We ran PBEsol on HSE06 geometries on Ru on the Zr site (Ru<sub>Zr</sub>) in monoclinic zirconium(IV) oxide (charge -1, spin 1/2, about C1 symmetry, nucleus: Zr with 7 O at 2.05 to 2.27 Å, 3.17 Å from the atom with the most spin) (remark: hardly checked against measurements for such a metal; the isotropic part lacks core polarization) and found that its ⁹¹Zr dipolar hyperfine term T (A∥ = a<sub>iso</sub> + 2T) is -1.01 MHz.